Computed values

an intermediate of the gas-phase ligand exchange MoH2Cp2 + AlH3 → MoH3Cp + AlH2Cp, singlet, with both the old and the new bonds by ωB97X-D3(BJ) → Mo-C bond length (bond that breaks during the reaction) 2.24 Å, Mayer bond order of the reaction's scissile Mo–C bond 2.51, Al-H bond length (bond that breaks during the reaction) 1.77 Å, Mayer bond order of the reaction's scissile Al–H bond 0.32, r(Mo–H) for the bond made in the reaction 1.73 Å, molybdenum-hydrogen bond order from Mayer analysis for the bond that the reaction forms 0.63
tetragonal (P42/nmc) HfO$_{2}$ doped with Al on 6.25% of the cation sites, with compensating vacancies on 1.56% and uncompensated vacancies on 1.56% of the O sites, unstressed, disorder represented by a single Hf$_{30}$Al$_{2}$O$_{62}$ quasirandom cell by HSE06 on r²SCAN+rVV10 geometries (remark: not checked against measurements; the tetragonal cell is distorted, and is tetragonal only on average) → theoretical E$_{g}$ (counting any defect levels) 2.5 eV
dissociation of adsorbed SiCHCH$_{2}$ into adsorbed CH$_{2}$CH and Si on Cu(111) by rev-vdW-DF2 (remark: the saddle has no imaginary mode on a rigid slab) → d$_{TS}$(C-Si), breaking bond 3.18 Å, transition-state net Bader charge of the adsorbate -0.04 e, zero-point vibrational energy correction to the forward reaction barrier -0.05 eV
Re (P6$_{3}$/mmc, #194), (0001) I1 intrinsic stacking fault, ε$_{xx}$ = ε$_{yy}$ = −2%, with x and y in the plane by r²SCAN (remark: not checked against measurements) → fault energy per unit area 66.1 mJ/m²
an isolated pair of neutral H and Ru atoms, lowest electronic state found, spin-unrestricted by scalar-relativistic r²SCAN → number of spin-up minus spin-down electrons with the atoms 0.05 Å apart 3, number of spin-up minus spin-down electrons with the atoms 0.07 Å apart 3, number of spin-up minus spin-down electrons with the atoms 0.1 Å apart 3, number of spin-up minus spin-down electrons with the atoms 0.125 Å apart 3, number of spin-up minus spin-down electrons with the atoms 0.15 Å apart 3, number of spin-up minus spin-down electrons with the atoms 0.2 Å apart 3
Mo/N-terminated β-Mo$_{2}$N(001) with adsorbed MoN(PF$_{3}$)$_{3}$ by rev-vdW-DF2 (remark: the program warned about an electronic state) → Mo–N bond length in the adsorbate 2.23 Å
N1 Nb2 (P$\bar{3}$1m, #162), tungsten diffusing by the vacancy mechanism, substitutional on the Nb site, paired with V_Nb by r²SCAN → net atomic charge of W from Bader analysis, lowest-energy state 0.40 e, magnetic moment of W in the lowest-energy state 0.0 Bohr magnetons, defect relaxation volume in the ground state -6.4 Å^3, shortest W-N distance in the lowest-energy state 2.10 Å
Ba1 Sn5 (P6/mmm, #191), after r2SCAN structural relaxation by PBEsol + Boltzmann transport with a constant mean free path (remark: the same calculation in r2SCAN missed its lab check; so anisotropic that a polycrystal's value can lie far from the mean) → apparent carrier concentration from the magnitude of the mean Hall coefficient at 295 K 8.20 ×10²² cm⁻³, μ$_{H}$/λ at 295 K (mean free path λ in nm) 0.584 cm² V⁻¹ s⁻¹
amorphous In-Ga-Zn oxide (In:Ga:Zn = 2:1:1), O atom (bonded to 2 In and 1 Ga; to 3 In and 1 Ga without the defect; 3.45 Å from the defect) at interstitial H (charge +1; as a hydroxyl; nearest metals Ga at 2.3 Å, Zn at 2.5 Å, In at 2.7 Å, Ga at 2.7 Å and Zn at 2.8 Å) by r²SCAN (remark: not checked against measurements; a learned potential made the glass; without the cell's charged background, about 0.2 eV higher per unit of positive charge; with the core hole its sign may differ) → O 1s binding energy shift without final-state effects, relative to the O average in the defect-free film 0.10 eV, defect-induced initial-state shift in the O 1s binding energy of the same atom 0.06 eV
amorphous TiO2 with 4.1 OH per nm², reaction O-H* + HfCl4 → O-HfCl3* + HCl, 1.46 nm² cell, gas at 10 Pa by transition-state theory on r²SCAN+rVV10 (remark: this method missed its lab check on sticking probabilities; one patch of a glass that a learned potential made; with estimated vibrations) → log10 of the net rate per site in s⁻¹ at 150 °C, for this reaction in the absence of competing ones 4.1, log10 of the net rate per site in s⁻¹ at 250 °C, for this reaction in the absence of competing ones 4.1, log10 of the net rate per site in s⁻¹ at 350 °C, for this reaction in the absence of competing ones 4.1, log10 of the net rate per site in s⁻¹ at 450 °C, for this reaction in the absence of competing ones 4.0
aqueous [Cu(C7H6N2)(OH)(H2O)3]⁺, square pyramidal, doublet, ligand bound by 1 ring N, protonated at ring N; ligand, in any protonation state: benzimidazole by B3LYP-D4/C-PCM with 12 explicit outer waters → mean length of the bonds between Cu and the ligand's endocyclic N 1.988 Å, average Cu–OH bond length 1.924 Å, Cu–water bond distance (avg.) 2.169 Å, total number of HBs donated to the outer solvating waters 8, count of accepted hydrogen bonds from outer-sphere water 4
gas-phase reaction CuI → Cu + I by r²SCAN-D4//PBE0-D3(BJ) → bond-breaking enthalpy at 298 K 276.1 kJ/mol